Calculated properties

1. CdBeSeTe (P3m1), Sb substituting for Te, 1 in 9: WC (remark: doubtful) net μ<sub>spin</sub> per cell 0.218 Bohr magnetons, maximum spin magnetic moment on a single atom 0.058 Bohr magnetons